Calculated properties

Crystal & Space group & Case & experiment & Functional & Result \\
\hline
SbTe$_{3}$ & No. 63 & - & - & r2SCAN+rVV10 & mean density of states in a window of roughly ±0.2 eV centred on E$_{F}$ 0.467 states/eV per atom \\
ZrFeH & No. 51 & - & - & rVV10 & frequency of the lowest Γ-point optical mode (negative values denote imaginary frequencies) 131.9 cm⁻¹ \\
Si$_{4}$CSn$_{2}$Ge & No. 1 & ordered, space group Cm, 33% unlike pairs & - & PBEsol & computed band gap E$_{g}$ 0.00 eV \\
CrCu2ZnN & P4/mmm & -3% biaxial strain in the (001) plane & - & HSE06 & mean density of states in a window of roughly ±0.2 eV centred on E$_{F}$ 0.165 states/eV per atom; spin polarization around the Fermi energy -23.19 %; maximum atom-resolved spin moment 2.786 μB \\
moganite (silica) & No. 15 & -1.6% (010) biaxial strain & unstrained SiO2 (hexagonal, P3121): band gap 8.9 eV (direct) & HSE06 & computed band gap E$_{g}$ 7.90 eV \\
ZnIn$_{2}$SnP$_{4}$ & No. 38 & - & - & SCAN & computed band gap E$_{g}$ 0.15 eV \\
Ta$_{4}$AlW$_{5}$ & No. 123 & +2.4% (100) biaxial strain & - & HSE06 & V/N 16.9 Å3/atom \\
LaHO2 & P21/m & - & - & r2SCANh & computed band gap E$_{g}$ 5.23 eV \\
La$_{4}$SbP$_{2}$Te & No. 10 & - & - & HSE06 & bulk elastic modulus 68 GPa \\
Mn$_{5}$CoNi & No. 160 & (0001) biaxial strain, ε$_{∥}$ = +2%, ε$_{⊥}$ = 0 & - & r2SCAN+rVV10 & mean density of states in a window of roughly ±0.2 eV centred on E$_{F}$ 1.393 states/eV per atom; strain energy per atom 17.99 meV atom⁻¹; average in-plane normal stress (+ tensile, − compressive) 13.19 GPa \\
CrPt2Cd & P4/mmm & - & - & PBEsol & computed band gap E$_{g}$ 0.00 eV \\
CSe2 & Pnma & - & - & HSE06+D3 & ρ 2.826 g/cm3; avg. NN distance r$_{NN}$ 1.688 angstrom; b lattice parameter 7.118 angstrom; lattice constant c 6.035 angstrom; average distance from the Se site to the atoms in its nearest-neighbour shell 1.688 angstrom \\